Computed values

- Pnnm Pd2B(101) on Fd-3m ZnGa2O4(111): r²SCAN+rVV10 (remark: this method failed a lab check: work of separation) work of separation 2.13 J/m²
- Tl2O(0001)/BaMg2As2(0001): r²SCAN+rVV10 work of separation 0.435 J/m², shortest distance across 3.05 Å, interface dipole 0.103 eV
- NaCl(100)/InAs(100): r²SCAN+rVV10 work of separation 0.255 J/m², shortest distance across 2.98 Å, interface dipole -0.448 eV
- MgO(100)/Cu2ZnSiS4(010): r²SCAN+rVV10 work of separation 0.351 J/m², shortest distance across 2.82 Å, interface dipole -0.200 eV
- MgI2(0001)/Ge2As2Te5(0001): r²SCAN+rVV10 work of separation 0.245 J/m², shortest distance across 4.17 Å, interface dipole -0.155 eV
- Re(0001)/Mo2C(111) interface: r²SCAN+rVV10 work of separation 4.17 J/m², work of adhesion (at most twice the metal's surface energy) 4.17 J/m², contact angle 72.4 degrees, spacing 1.64 Å
- PtSi(100)/PtAl(111): r²SCAN+rVV10 work of separation 3.55 J/m², shortest distance across 2.30 Å, contact potential 0.531 eV
- Im-3m V(100) on Fm-3m VN(100): r²SCAN+rVV10 work of separation 5.24 J/m², shortest distance across 1.89 Å, contact potential 0.303 eV
- Pt(111)/hexagonal ZnS(0001)A [4H polytype]: r²SCAN+rVV10 (remark: this method failed a lab check: work of separation) work of separation 2.24 J/m²
- MgO(100)/RbTmS2(0001): r²SCAN+rVV10 work of separation 0.131 J/m², shortest distance across 3.99 Å, interface dipole 0.194 eV
- AgCl(100)/La2O2S(01-11): r²SCAN+rVV10 work of separation 0.958 J/m², shortest distance across 2.35 Å, interface dipole 1.15 eV
- MgI2(0001)/RuGa2(001): r²SCAN+rVV10 work of separation 0.304 J/m², shortest distance across 3.24 Å, interface dipole -0.704 eV
- Pnma YCuS2(100) on P-4m2 InGaP2(001) [zincblende (100)]: r²SCAN+rVV10 work of separation 0.671 J/m², shortest distance across 2.47 Å, interface dipole -0.0446 eV
- BaS(100)/Ba5Sb4(001): r²SCAN+rVV10 work of separation 0.498 J/m², shortest distance across 3.11 Å, interface dipole 0.254 eV
- ZnSe(110)/ZnF2(100): r²SCAN+rVV10 work of separation 0.507 J/m², shortest distance across 1.95 Å, interface dipole -0.247 eV
- Pm-3m ZrRh3(111) on Fm-3m LaSb(100): r²SCAN+rVV10 work of separation 2.54 J/m², shortest distance across 2.58 Å, contact potential 0.678 eV